First-principles data

Ta4AuC2S (space group P-6m2) / MACE-MPA-0 (machine-learned potential) (remark: doubtful: it relaxed to a cell whose proportions differ from the given one's by over 8%) / formation energy -0.61 eV per atom
tetragonal Ca$_{2}$CuSnN (space group P4/mmm, #123) / r2SCAN+D3(BJ) / formation energy -0.55 eV per atom